Within HSE06, Rb₂NaAgTiSe₄ (space group C222, No. 21) (remark: doubtful: it includes the strain energy of another functional's geometry) is found to have a ΔH_mix relative to Rb₂Ag₂TiSe₄ (C222) and Rb₂Na₂TiSe₄ (C222) of -7.351 meV per atom.